Calculations on a manganese substitutional on gallium (3-fold site) in Fe-Ga compound FeGa₃ in P4₂/mnm (1 in 24) with r2SCAN+rVV10 (remark: doubtful: it includes the strain energy of another functional's geometry) yield a substitution energy E_sub of 0.9 eV.